Simulation summary

clean Co(0001), W atom (in Cl4W; bonded to 4 Cl, and to 4 Co of the surface) of the adsorbed product of the step WCl5 → WCl4* + Cl*, θ = 1.19 nm⁻²
functional: r²SCAN ΔSCF on r²SCAN+rVV10 geometries
remark: not checked against measurements; the program warned about the relaxation's electronic state; the product may have lower forms; about the mean of a spin-split line; less sure for a transition metal in a compound
initial-state W 4f7/2 binding energy shift (vs. W bound to 6 F in gaseous WF<sub>6</sub>, work function of the adsorbate-free surface added): -4.26 eV